Calculated properties

Calculations on MnFeAl (space group P4/nmm) with GGA-PBEsol yield a mean atomic volume of 11 A^3/atom.

Calculations on CaY3Pt8 (space group P3m1) with HSE06 hybrid DFT yield a density of electronic states g(E) within roughly 0.4 eV on either side of the Fermi level of 0.447 states/eV per atom.

Calculations on neutral interstitial Sr in Sr2Ga2Ge (space group C2/m) (30-atom cell) with GGA-PBEsol yield a density of electronic states g(E) within roughly 0.4 eV on either side of the Fermi level of 0.384 states/eV per atom.

With r2SCAN+D3(BJ), we obtain for Ga at the Si position in SrZnSi (space group P63/mmc) (1 in 8) an energy of substitution of 0.4 eV.

With r2SCAN meta-GGA, we obtain for HfPd4Al3 (space group R-3m) a density of electronic states g(E) within roughly 0.4 eV on either side of the Fermi level of 0.427 states/eV per atom.

With r2SCAN+SOC, we obtain for the Pd8Au2Te(110) surface (space group C2/m) (11.6 Å film) an E_vac − E_F of 4.9 eV.

Calculations on Ir at the Mn position (next to 8 Mn) in Mn3Si (space group Fm-3m) (8.33% Ir) with v2-sregTM (remark: doubtful) yield a density of electronic states g(E) within roughly 0.4 eV on either side of the Fermi level of 0.670 states/eV per atom, a spin polarization near the Fermi level of 65.28 %, a M_tot per cell of 2.012 μB and a largest on-site spin moment of 2.419 μB.

With r2SCAN meta-GGA, we obtain for Ba substituting for Sr in Sr2AgCu3Sb4 (space group C222) (1 in 6) (remark: doubtful: it includes the strain energy of another functional's geometry) an energy of substitution of -0.2 eV.